HSE06+D3 gives AlSiS (R-3m) a lattice thermal conductivity along a at 300 K by the Boltzmann equation in HSE06 of 40.57 W/(m K), a lattice thermal conductivity along b at 300 K by the Boltzmann equation in HSE06 of 40.57 W/(m K), a lattice thermal conductivity along c at 300 K by the Boltzmann equation in HSE06 of 4.57 W/(m K), a share of the heat-carrying phonons' scattering that is by four-phonon collisions at 300 K by the Boltzmann equation in HSE06 of 7.3 %, a lattice thermal conductivity in its best direction at 300 K by the Boltzmann equation in HSE06 of 40.57 W/(m K) and a free path beyond which half of the heat is carried at 300 K by the Boltzmann equation in HSE06 of 79.0 nm.